First-principles data

compound	symmetry	theory	result
Rb3GeS3	C2/m	r²SCAN+rVV10	crystal density 3.30 g/cm^3; signed distance to the hull of all other phases (positive above) -20 meV per atom; atomization energy per atom 3.48 eV atom⁻¹
CaB3C4N	Pmm2, #25	HSE	theoretical bandgap 1.6 eV
Ra2Pd2Ag	Immm	r²SCAN+rVV10	crystal density 9.24 g/cm^3; signed distance to the hull of all other phases (positive above) 21 meV per atom; atomization energy per atom 3.47 eV atom⁻¹; total DOS at the Fermi energy 0.38 per eV per atom
YPSe	P4/nmm, #129	r²SCAN	theoretical bandgap 0.0 eV
Tl2Pd2Sr	I4/mmm, #139	r²SCAN, from the optical spectrum	ħω_p (Drude) 4.94 eV
Pd2B	Pnnm, #58	r²SCAN	E_f -0.3 eV atom⁻¹
SnZrTl2S4	C2/c, #15	r²SCAN	cell volume per atom 25 Å^3/atom
PbCs2GeBr6	P4mm, #99	HSE06 with spin-orbit coupling	single-axis share of the spin texture at the conduction band minimum in HSE06 51 %; conduction-band-edge spin splitting calculated with HSE06 0.000 meV; Eg (HSE06+SOC) 0.84 eV; HSE06 share of the spin texture along one axis near the VBM 50 %; HSE06 spin splitting at the valence band maximum 0.000 meV; Rashba spin-orbit coupling parameter at the bottom of the conduction band in HSE06 0.20 eV Å